DFT results

TiO2 (rutile), film orientation: (101), in-plane lattice: clamped to IrO2, space group: P21/c, axes: ideal rutile cell, single domain, temperature: 0 K, fixed strain by LDA (remark: the same calculation in r2SCAN+rVV10 missed its lab check; undoped rutile TiO2 comes out much too soft) => cross-plane relative permittivity ε_r from the D–E chord between ±1 MV/cm 223, induced OOP polarization at a bias field of 1 MV/cm 19.68 μC/cm2, out-of-plane W_st at 1 MV/cm 9.04 J/cm³